Simulation summary

The point defect Ge_As in rhombohedral As1 Hg2 I1 in R3m (1 of 7 replaced) was studied in PBEsol, where its ΔE_sub equals 0.26 eV.

The point defect O_N (site 1 of 2) in beta-silicon nitride (1 of 16 replaced) was studied in PBEsol, where its ΔE_sub equals 1.09 eV.

Within rev-vdW-DF2, F substituting for S (3-fold site) in PbZnS2 in R3m (1 in 14) is found to have a ΔE_sub of -0.96 eV.

Within LDA, the point defect Hf_Sn in cubic Cs1 I6 Rb1 Sn1 in F4̄3m (1 of 4 replaced) (remark: doubtful: it includes the strain energy of another functional's geometry) is found to have a ΔE_sub of -3.00 eV.